At the DFT (r2SCAN) level, an O atom (bonded to 1 Ga and 2 Zn; 3.52 Å from the defect) at interstitial H (charge -1; as H on metal; nearest metals Zn at 1.6 Å, Ga at 1.8 Å, Ga at 2.9 Å, Zn at 3.1 Å and Zn at 3.2 Å) in amorphous Ga-Zn-O with Ga:Zn = 2:1 (remark: such values missed their lab check; a learned potential made the glass; usually not the lowest form at this charge) shows a ¹⁷O quadrupole coupling constant (C_Q) of 4.46 MHz and an EFG asymmetry parameter η of 0.80.
According to r2SCAN on PBEsol geometries, Ru36Mo54N10 as a non-crystalline solid (melted and then quenched) (remark: a learned potential made the glass) has a density of states at the Fermi level of 0.76 states/(eV atom).
According to HSE06 on r2SCAN geometries, a Ga atom (neighbours O at 1.91, 1.96, 1.98 and 2.05 Å; H at 1.58 Å; nearest metal Ga at 2.91 Å; 1.58 Å from the defect) at an O vacancy with one H 2.2 Å away (charge -1; as H on metal; the missing O was bonded to 3 Ga; the metals nearest to the vacant site are Ga at 1.5 Å, Ga at 1.6 Å, Ga at 2.2 Å, In at 3.2 Å and Ga at 3.4 Å) in amorphous In-Ga-O with In:Ga = 1:5 (remark: such values missed their lab check; a learned potential made the glass; metals trap two of the electrons, and in HSE06 such forms are almost never as stable as charge +1) has a ⁷¹Ga NMR quadrupolar coupling parameter C_Q of -26.9 MHz and an EFG asymmetry parameter η of 0.52.
At the r2SCAN+rVV10 level, single Sc atom on free-standing ML 1H-WSe2 with an in-plane Se divacancy, both vacancies in the top face at adjacent sites (deposited from above, final relaxed position) (remark: this method missed its lab check) shows a z − z_mid, with z_mid the mid-plane of the sheet of 2.09 Å.
At the HSE06 ΔSCF on r2SCAN+rVV10 geometries level, a Zn atom (in HOZn; bonded to O, and to 2 O of the surface) of the adsorbed product of the step O-ZnEt* + H2O → O-Zn(OH)* + C2H6 (earlier: ZnEt2 binds at O-H and loses Et as C2H6) on hydroxylated monoclinic HfO2 (-111) facet with 2.3 terminal OH and 2.3 μ-OH groups per nm² (areal coverage of 0.76 per square nanometer) (remark: not checked against measurements; the product may have lower forms) shows a Zn 2p3/2 core-level shift vs. Zn bonded to 2 C in gas-phase diethylzinc of -0.75 eV.
According to hybrid DFT (HSE06), interstitial Li in 2H-MoTe2 (P63/mmc) has a nearest-neighbour Li–Te distance, charge state 0 of 2.73 Å.
At the r2SCAN+rVV10 level, the band of the antisymmetric deformation of CH3 bonded to N (mixed with the umbrella of CH3 bonded to N; 16 modes per cell) at the reacting site after the step Hf(NMe2)4 → Hf(NMe2)3* + NMe2* on bare Ge(100), with buckled dimers (p(2×2)) (1.3 nm² cell) (remark: the product may have lower forms) shows a harmonic vibrational frequency (intensity-weighted average) of 1458 cm^-1 and a harmonic frequency with H replaced by D of 1051 cm^-1.
According to one-shot HSE06 on r2SCAN+rVV10 orbitals and geometries, a free-standing (111) slab of monoclinic (P21/c) Hf0.5Zr0.5O2 with 6 cation layers (Hf and Zr in alternate planes, bare, doped with 1 Ge for Hf per 49 Å² cell, dopants in the outermost cation layer) (remark: the same calculation in r2SCAN+rVV10 missed its lab check; includes a lasting rearrangement of the host) has a Ge segregation energy from the middle of the slab, negative values favourable of -1.053 eV per Ge.